Calculated properties

Q: What does HSE06 + SOC give for CB electrons in orthorhombic NaAlF$_{4}$ (sodium aluminum fluoride) [Cmcm]?
A: The Seebeck coefficient S at T = 300 K and doping concentration 1e+18 cm⁻³ is -422 μV/K, the Seebeck coefficient S at T = 300 K and doping concentration 1e+19 cm⁻³ is -230 μV/K and the Seebeck coefficient S at T = 300 K and doping concentration 1e+20 cm⁻³ is -78 μV/K.

Task: estimate the HSE06 + SOC result for free holes in rhombohedral Ca$_{2}$Hf$_{7}$O$_{16}$ (calcium hafnium oxide) [R-3].
Answer: Seebeck coefficient S at T = 300 K and doping concentration 1e+18 cm⁻³ 668 μV/K, Seebeck coefficient S at T = 300 K and doping concentration 1e+19 cm⁻³ 470 μV/K, Seebeck coefficient S at T = 300 K and doping concentration 1e+20 cm⁻³ 273 μV/K and Seebeck coefficient S at T = 300 K and doping concentration 1e+21 cm⁻³ 86 μV/K

Task: estimate the r2SCAN + SOC result for CB electrons in orthorhombic TeSO$_{4}$ [Ima2].
Answer: Seebeck coefficient S at T = 300 K and doping concentration 1e+18 cm⁻³ -622 μV/K, Seebeck coefficient S at T = 300 K and doping concentration 1e+19 cm⁻³ -424 μV/K, Seebeck coefficient S at T = 300 K and doping concentration 1e+20 cm⁻³ -229 μV/K and Seebeck coefficient S at T = 300 K and doping concentration 1e+21 cm⁻³ -65 μV/K

Q: What does r2SCAN + SOC give for free holes in monoclinic RbCu$_{3}$S$_{2}$ (rubidium copper sulfide) [C2/m] (remark: The undoped crystal's own electrons and holes change the coefficient by 10 μV/K or more up to 10¹⁹ per cm³ at 900 K, and the second set's often at heavier doping and lower temperature too. Those values hang on the gap, and on giving electrons and holes the same relaxation time. r2SCAN usually makes a gap too narrow. HSE06 gives these bands a gap of 1.54 eV)?
A: The Seebeck coefficient S at T = 300 K and doping concentration 1e+18 cm⁻³ is 618 μV/K, the Seebeck coefficient S at T = 300 K and doping concentration 1e+19 cm⁻³ is 420 μV/K, the Seebeck coefficient S at T = 300 K and doping concentration 1e+20 cm⁻³ is 224 μV/K and the Seebeck coefficient S at T = 300 K and doping concentration 1e+21 cm⁻³ is 53 μV/K.

Task: estimate the HSE06 + SOC result for free holes in monoclinic BaSe$_{2}$ (barium selenide) [C2/c].
Answer: Seebeck coefficient S at T = 300 K and doping concentration 1e+18 cm⁻³ 646 μV/K, Seebeck coefficient S at T = 300 K and doping concentration 1e+19 cm⁻³ 447 μV/K, Seebeck coefficient S at T = 300 K and doping concentration 1e+20 cm⁻³ 252 μV/K and Seebeck coefficient S at T = 300 K and doping concentration 1e+21 cm⁻³ 77 μV/K

Q: What does r2SCAN + SOC give for free holes in D023 Al$_{3}$Hf (remark: The undoped crystal's own electrons and holes change the coefficient by 10 μV/K or more up to 10²¹ per cm³ at 300 K, up to 10²¹ at 600 K and up to 10²¹ at 900 K, and the second set's often at heavier doping and lower temperature too. Those values, of which some even have their sign reversed, hang on the overlap, and on giving electrons and holes the same relaxation time)?
A: The Seebeck coefficient S at T = 300 K and doping concentration 1e+18 cm⁻³ is 1 μV/K, the Seebeck coefficient S at T = 300 K and doping concentration 1e+19 cm⁻³ is 1 μV/K, the Seebeck coefficient S at T = 300 K and doping concentration 1e+20 cm⁻³ is 1 μV/K and the Seebeck coefficient S at T = 300 K and doping concentration 1e+21 cm⁻³ is -1 μV/K.

Task: estimate the r2SCAN + SOC result for free holes in tetragonal AgCuIn$_{2}$S$_{4}$ (silver copper indium sulfide) [I-4] (remark: The undoped crystal's own electrons and holes change the coefficient by 10 μV/K or more up to 10¹⁹ per cm³ at 600 K and up to 10¹⁹ at 900 K, and the second set's often at heavier doping and lower temperature too. Those values, of which some even have their sign reversed, hang on the gap, and on giving electrons and holes the same relaxation time. r2SCAN usually makes a gap too narrow. HSE06 gives these bands a gap of 1.26 eV).
Answer: Seebeck coefficient S at T = 300 K and doping concentration 1e+18 cm⁻³ 559 μV/K, Seebeck coefficient S at T = 300 K and doping concentration 1e+19 cm⁻³ 366 μV/K, Seebeck coefficient S at T = 300 K and doping concentration 1e+20 cm⁻³ 204 μV/K and Seebeck coefficient S at T = 300 K and doping concentration 1e+21 cm⁻³ 86 μV/K

Q: What does HSE06 hybrid DFT give for CB electrons in monoclinic NdB$_{3}$O$_{6}$ [C2/c]?
A: The Seebeck coefficient S at T = 300 K and doping concentration 1e+18 cm⁻³ is -708 μV/K, the Seebeck coefficient S at T = 300 K and doping concentration 1e+19 cm⁻³ is -510 μV/K, the Seebeck coefficient S at T = 300 K and doping concentration 1e+20 cm⁻³ is -312 μV/K and the Seebeck coefficient S at T = 300 K and doping concentration 1e+21 cm⁻³ is -120 μV/K.